Task: estimate the hybrid DFT (HSE06) result for LaTa3O9 (space group P21/m).
Answer: formation energy per atom -3.01 eV/atom